DFT results

* InCdF₅ [No. 15], (11-2) facet: DFT-r2SCAN γ_surf 0.4 J/m2
* Zr₈C₂O [No. 12], (110) facet: DFT-r2SCAN γ_surf 1.9 J/m2
* TaP [No. 109], (112) facet: DFT-r2SCAN γ_surf 2.4 J/m2
* CrMo₇ [No. 166], (10-14) facet: DFT-r2SCAN γ_surf 3.1 J/m2